Calculated properties

ScHfZr$_{2}$As$_{4}$ (P2/m) was studied in r²SCAN, where its volume-normalized absorption cross section of a small nanosphere in water (400–700 nm) equals 16 μm²/μm³ and its volume-normalized absorption cross section of a small nanosphere in water (700–1350 nm) equals 12 μm²/μm³.
Within r²SCAN, Zr$_{6}$MoBi$_{2}$ (P$\bar{6}$2m) is found to have a volume-normalized absorption cross section of a small nanosphere in water (400–700 nm) of 13 μm²/μm³ and a volume-normalized absorption cross section of a small nanosphere in water (700–1350 nm) of 4.7 μm²/μm³.
TiNbGe (I4/mmm) was studied in r²SCAN, where its volume-normalized absorption cross section of a small nanosphere in water (400–700 nm) equals 15 μm²/μm³ and its volume-normalized absorption cross section of a small nanosphere in water (700–1350 nm) equals 4.4 μm²/μm³.
Within r²SCAN, SrPd9Sb2 (I41/amd) is found to have a volume-normalized absorption cross section of a small nanosphere in water (400–700 nm) of 19 μm²/μm³ and a volume-normalized absorption cross section of a small nanosphere in water (700–1350 nm) of 5.0 μm²/μm³.
Y2MgIr3Ga4 (P-4m2) was studied in r²SCAN, where its volume-normalized absorption cross section of a small nanosphere in water (400–700 nm) equals 20 μm²/μm³ and its volume-normalized absorption cross section of a small nanosphere in water (700–1350 nm) equals 5.2 μm²/μm³.
Within r²SCAN, Sc$_{2}$NiAu$_{3}$ (P4mm) is found to have a volume-normalized absorption cross section of a small nanosphere in water (400–700 nm) of 11 μm²/μm³ and a volume-normalized absorption cross section of a small nanosphere in water (700–1350 nm) of 7.8 μm²/μm³.
Within r²SCAN, Sr$_{2}$Rh$_{5}$Ga$_{4}$ (Fmmm) is found to have a volume-normalized absorption cross section of a small nanosphere in water (400–700 nm) of 23 μm²/μm³ and a volume-normalized absorption cross section of a small nanosphere in water (700–1350 nm) of 5.1 μm²/μm³.
V$_{3}$Te (Pm$\bar{3}$n) was studied in r²SCAN, where its volume-normalized absorption cross section of a small nanosphere in water (400–700 nm) equals 9.4 μm²/μm³ and its volume-normalized absorption cross section of a small nanosphere in water (700–1350 nm) equals 2.6 μm²/μm³.
BaIrZn$_{2}$Al (P4/mmm) was studied in r²SCAN, where its volume-normalized absorption cross section of a small nanosphere in water (400–700 nm) equals 8.5 μm²/μm³ and its volume-normalized absorption cross section of a small nanosphere in water (700–1350 nm) equals 4.0 μm²/μm³.
Ti$_{2}$TaZn$_{3}$ (P4/mmm) was studied in r²SCAN, where its volume-normalized absorption cross section of a small nanosphere in water (400–700 nm) equals 15 μm²/μm³ and its volume-normalized absorption cross section of a small nanosphere in water (700–1350 nm) equals 6.1 μm²/μm³.
Within r²SCAN, V$_{4}$C$_{3}$ (R$\bar{3}$m) is found to have a volume-normalized absorption cross section of a small nanosphere in water (400–700 nm) of 13 μm²/μm³ and a volume-normalized absorption cross section of a small nanosphere in water (700–1350 nm) of 3.7 μm²/μm³.
CaPtAl (Pnma) was studied in r²SCAN, where its volume-normalized absorption cross section of a small nanosphere in water (400–700 nm) equals 23 μm²/μm³ and its volume-normalized absorption cross section of a small nanosphere in water (700–1350 nm) equals 5.7 μm²/μm³.